First-principles data

A sheet of Sn2Ge2Se7O was studied in PBEsol (remark: doubtful: the cell and its end members may not have kept one structure), where its energy of mixing from SnGeO4 and SnGeSe4 as such sheets equals 79.21 meV/atom.